First-principles data

Formula, Space group, Functional, Result, measured
delafossite CuInO2, -, HSE06 hybrid DFT, lattice parameter a 3.310 angstrom; cell parameter along the c axis 17.34 angstrom; density ρ 6.368 g/cm³; mean nearest-neighbour (NN) spacing 1.924 angstrom; average distance d_avg from In to the 6 nearest atoms 2.182 angstrom, "a = 3.292, c = 17.388 Å (delafossite)"
chalcopyrite ZnSiAs2, #122, HSE06 hybrid DFT, lattice parameter a 5.624 angstrom; cell parameter along the c axis 10.92 angstrom; density ρ 4.679 g/cm³; mean nearest-neighbour (NN) spacing 2.387 angstrom; average distance d_avg from As to the 4 nearest atoms 2.413 angstrom, "a = 5.61, c = 10.88 Å (chalcopyrite, 298 K), density 4.69 g/cm³ (298 K, pycnometry)"
Sc3AsS2, Immm, r2SCAN meta-GGA, lattice parameter a 3.757 angstrom; lattice parameter b 5.317 angstrom; cell parameter along the c axis 11.25 angstrom; density ρ 4.046 g/cm³; mean nearest-neighbour (NN) spacing 2.647 angstrom; average distance d_avg from As to the 6 nearest atoms 2.665 angstrom, -
NaTmS2, R-3m, DFT (PBEsol), lattice parameter a 3.910 angstrom; cell parameter along the c axis 19.60 angstrom; density ρ 4.918 g/cm³; mean nearest-neighbour (NN) spacing 2.741 angstrom; average distance d_avg from S to the 6 nearest atoms 2.789 angstrom, "a = 3.915, c = 19.88 Å (α-NaFeO2 type, X-ray diffraction)"